Simulation summary

When orthorhombic GaAl2N3 (space group Cmc21, No. 36) (-2.4% biaxial strain in the (001) plane, other dimensions held) is calculated with DFT (PBEsol), the mean distance to the nearest neighbour is 1.866 Å, the shortest distance from Ga to its first shell of neighbours is 1.906 Å and the longest distance from Ga to its first shell of neighbours is 1.929 Å.